Simulation summary

Q: What does strained cells' levels (r2SCAN, without spin-orbit coupling) give for SbSe [P2_1/m, monoclinic] (temperature: 600, bands: hse06, carriers: electrons, doping: 19)?
A: The deformation potential Ξ of the conduction band is 1.6 eV.

Task: estimate the strained cells' levels (r2SCAN, without spin-orbit coupling) result for InS [Pnnm] (temperature: 300, bands: hse06, carriers: electrons, doping: 19).
Answer: deformation potential Ξ of the conduction band 2.9 eV

Q: What does strained cells' levels (r2SCAN, without spin-orbit coupling) give for Li2HgGeTe4 [I-42m, tetragonal] (temperature: 600, bands: hse06, carriers: electrons, doping: 19)?
A: The deformation potential Ξ of the conduction band is 2.2 eV.

Task: estimate the strained cells' levels (r2SCAN, without spin-orbit coupling) result for KAlSnSb2 [P3m1, trigonal] (temperature: 300, bands: hse06, carriers: electrons, doping: 19).
Answer: deformation potential Ξ of the conduction band 1.2 eV

Q: What does strained cells' levels (r2SCAN, without spin-orbit coupling) give for RaCd2Sb2 [Pnma, orthorhombic] (temperature: 600, bands: hse06, carriers: electrons, doping: 19)?
A: The deformation potential Ξ of the conduction band is 4.3 eV.

Q: What does strained cells' levels (r2SCAN, without spin-orbit coupling) give for In2Te3S2 [C2/m, monoclinic] (temperature: 300, bands: hse06, carriers: electrons, doping: 19)?
A: The deformation potential Ξ of the conduction band is 2.1 eV.

Q: What does strained cells' levels (r2SCAN, without spin-orbit coupling) give for chalcopyrite BeGeAs2?
A: The deformation potential Ξ of the conduction band is 1.3 eV.

Task: estimate the strained cells' levels (r2SCAN, without spin-orbit coupling) result for Tl2In2Ga2Te9 [P-4, tetragonal] (temperature: 600, bands: hse06, carriers: electrons, doping: 19).
Answer: deformation potential Ξ of the conduction band 1.1 eV

Task: estimate the strained cells' levels (r2SCAN, without spin-orbit coupling) result for Na2AuP [Cmcm, orthorhombic] (temperature: 600, bands: hse06, carriers: electrons, doping: 19).
Answer: deformation potential Ξ of the conduction band 1.9 eV

Q: What does strained cells' levels (r2SCAN, without spin-orbit coupling) give for Ba2YMgSb3 [P63/mmc] (temperature: 600, bands: hse06, carriers: electrons, doping: 19)?
A: The deformation potential Ξ of the conduction band is 3.0 eV.

Q: What does strained cells' levels (r2SCAN, without spin-orbit coupling) give for PdBr2 [Pnnm] (temperature: 600, bands: hse06, carriers: electrons, doping: 19)?
A: The deformation potential Ξ of the conduction band is 0.8 eV.

Task: estimate the strained cells' levels (r2SCAN, without spin-orbit coupling) result for NaAlSb4 [Pnma, orthorhombic] (temperature: 600, bands: hse06, carriers: electrons, doping: 19).
Answer: deformation potential Ξ of the conduction band 3.1 eV

Task: estimate the strained cells' levels (r2SCAN, without spin-orbit coupling) result for GaSnSbO6 [P4_2nm, tetragonal] (temperature: 300, bands: hse06, carriers: electrons, doping: 19).
Answer: deformation potential Ξ of the conduction band 10.3 eV

Q: What does strained cells' levels (r2SCAN, without spin-orbit coupling) give for Si2Te3 [P1, triclinic] (temperature: 600, bands: hse06, carriers: electrons, doping: 19)?
A: The deformation potential Ξ of the conduction band is 1.1 eV.

Task: estimate the strained cells' levels (r2SCAN, without spin-orbit coupling) result for perovskite NaSbO3 [Pnma, orthorhombic] (temperature: 300, bands: hse06, carriers: electrons, doping: 19).
Answer: deformation potential Ξ of the conduction band 7.8 eV

Task: estimate the strained cells' levels (r2SCAN, without spin-orbit coupling) result for BiCd2SbI4 [R3m] (temperature: 600, bands: hse06, carriers: electrons, doping: 19).
Answer: deformation potential Ξ of the conduction band 1.4 eV